When the (11-20) surface of CsCuPd3Se4 [P3m1] is calculated with r2SCAN+rVV10, the surface energy is 0.63 J m-2. When TaZnGa2 [Cmmm] is calculated with GGA-PBEsol, the heat of formation is -0.15 eV atom⁻¹. When hexagonal Al$_2$O$_3$ [P6$_3$/mmc, hexagonal] is calculated with r2SCAN meta-GGA, the heat of formation is -3.21 eV atom⁻¹. As measured, Al2O3 (phase not stated) has a formation enthalpy of -400 kcal/mol (thermodynamic measurements). We ran r2SCAN+rVV10 on Ba3PbO5 [P4/ncc] and found that its calculated minimum direct band gap is 1.05 eV. When the (10-10) surface of Mn3GeAs2 [P63/mmc] is calculated with r2SCAN meta-GGA, the surface energy is 0.99 J m-2. When galena (PbS) is calculated with r2SCAN+rVV10, the modulus of rigidity is 33 GPa and the elastic modulus (E) is 84 GPa. In experiments on it, the shear modulus is 32.6 GPa (galena, 293 K) and the Young's modulus is 83.3 GPa (galena). When hexagonal Hf$_3$B$_2$Te [P6$_3$/mmc, hexagonal] is calculated with r2SCAN meta-GGA, the magnetic moment per atom is 0.00 μB/atom. We ran HSE06 hybrid DFT on Tb3BiO6 [Ia-3] and found that its cell volume per atom is 15.6 A^3/atom. We ran RPBE on the (10$\bar{1}$0) face of hexagonal PtGe [P6$_3$/mmc, hexagonal] and found that its energy of hydrogen adsorption with the revised Perdew–Burke–Ernzerhof (RPBE) functional is 0.02 eV, its *CO adsorption energy ΔE from RPBE is -0.18 eV and its RPBE adsorption energy of H relative to that of CO is 0.20 eV. When Lu7AgGe4O20 [P1] is calculated with r2SCAN meta-GGA, the magnetic moment per atom is 0.00 μB/atom. We ran r2SCAN meta-GGA on monoclinic LaYV$_2$O$_6$ [P2$_1$/m, monoclinic] and found that its largest site-resolved magnetic moment is 1.45 Bohr magnetons, its saturation magnetisation μ_0M_s is 0.00 T and its ferromagnetic stabilization energy relative to the lowest competing magnetic order is -24 meV per magnetic atom. When orthorhombic Ho$_2$CoGe$_6$ [Cmce, orthorhombic] is calculated with r2SCAN meta-GGA, the cell volume per atom is 18.6 A^3/atom.